Simulation summary

We ran CCSD(T)//ωB97X-D3(BJ) on the gas-phase dissociation AlH(CF3) → Al(CF3) + H (remark: not checked against measurements) and found that its bond dissociation energy at 0 K is 1.82 eV.